Calculated properties

orthorhombic iridium(III) sulfide (001) (No. 60) (half a layer of S termination above S and Ir, from the bulk band edges) was studied in DFT-HSE06, where its E_vac − E_CBM equals 4.66 eV.
Within DFT-HSE06, tetragonal PTO (100) (No. 99) (TiO2 termination above PbO, from the bulk band edges) is found to have an E_vac − E_CBM of 2.74 eV.
Within DFT-HSE06, rhombohedral B2O6SrTi (01-12) (No. 148) (half a layer of O termination above B, O, half a layer of O and SrTi, from the bulk band edges) is found to have an E_vac − E_CBM of 3.55 eV.
tetragonal AgAl2CuSe4 (001) (No. 121) (Cu (out of AgCu) termination above 2 Se, from the bulk band edges) was studied in DFT-r2SCAN, where its E_vac − E_CBM equals 3.83 eV.
monoclinic AgAlSSe (11-1) (No. 9) (Ag termination above S, from the bulk band edges) was studied in DFT-r2SCAN, where its E_vac − E_CBM equals 3.77 eV.
The (11-20) surface of Sc6WO12 (R-3) (ending in Sc over O, O, Sc and O, from the bulk band edges) was studied in DFT-HSE06, where its E_vac − E_CBM equals 1.27 eV.
Within DFT-r2SCAN, the (100) surface of alpha-SrCN2 (Pnma) (ending in N over Sr, from the bulk band edges) is found to have an E_vac − E_CBM of 0.77 eV.
The (001) surface of PbCl2-type BaBrCl (Pnma) (ending in Cl over Ba, from the bulk band edges) was studied in DFT-HSE06, where its E_vac − E_CBM equals 0.96 eV.
The (20-3) surface of Bi2InS4Cl (C2/m) (ending in S over half a plane of Cl, S and Bi, from the bulk band edges) was studied in r²SCAN+rVV10, where its E_vac − E_CBM equals 5.08 eV.
monoclinic AsBePSi (010) (No. 9) (BeP termination above SiAs, from the bulk band edges) was studied in DFT-HSE06, where its E_vac − E_CBM equals 4.08 eV.
triclinic C8H11NO7 (1-10) (No. 2) (HO termination above O, from the bulk band edges) was studied in DFT-HSE06, where its E_vac − E_CBM equals 3.64 eV.
monoclinic Ag3CsSe2 (010) (No. 12) (Ag3CsSe2 termination above Ag3CsSe2, from the bulk band edges) was studied in r²SCAN+rVV10, where its E_vac − E_CBM equals 3.89 eV.
Within DFT-HSE06, tetragonal Ag2CdSnTe4 (110) (No. 121) (CdSnTe2 termination above Ag2Te2, from the bulk band edges) is found to have an E_vac − E_CBM of 4.66 eV.
Within DFT-HSE06, orthorhombic gallium ferrite (100) (O (out of 3 O) termination above 2 O (out of 3 O) and Fe2Ga2O3, from the bulk band edges) is found to have an E_vac − E_CBM of 4.39 eV.
Within r²SCAN+rVV10, monoclinic C6H4Cl2CuN2S (010) (No. 11) (H termination above C, from the bulk band edges) is found to have an E_vac − E_CBM of 4.29 eV.
monoclinic As2Ba (010) (No. 7) (half a layer of Ba termination above 2 As, Ba and As, from the bulk band edges) was studied in DFT-HSE06, where its E_vac − E_CBM equals 2.38 eV.